Computed values

The H_i–O_i center in monoclinic zirconia (charge 0, spin 1/2, about C1 symmetry, nucleus: Zr with 8 O at 2.06 to 2.31 Å, 2.2 Å from the atom with the most spin) was studied in DD-PBE0 on HSE06 geometries (remark: this charge is never the stable one; the isotropic part is numerically unsure by about 3 MHz; the isotropic part lacks core polarization), where its ⁹¹Zr Fermi contact term A_iso equals 14.3 MHz.
Cu_Hf in ordered Hf0.5Zr0.5O2 (Pc) (polar orthorhombic phase, Hf and Zr in alternate (001) planes, charge +1, spin 2, about C1 symmetry, nucleus: Zr with 7 O at 2.04 to 2.30 Å, 3.62 Å from the atom with the most spin) was studied in PBEsol on HSE06 geometries (remark: hardly checked against measurements for such a metal; this charge is never the stable one; a lower, rearranged state exists; not a gapped ground state in this method; the isotropic part is numerically unsure by about 3 MHz; the isotropic part lacks core polarization), where its ⁹¹Zr Fermi contact term A_iso equals -2.70 MHz.
A vacancy of Zr in ZrSiO4 (I41/amd) (charge -3, spin 1/2, about Cs symmetry, nucleus: Zr with 8 O at 1.97 to 2.38 Å, 2.37 Å from the atom with the most spin) was studied in PBEsol on HSE06 geometries (remark: this charge is never the stable one; the state is in doubt; the isotropic part is numerically unsure by about 3 MHz; the isotropic part lacks core polarization), where its ⁹¹Zr Fermi contact term A_iso equals 6.41 MHz.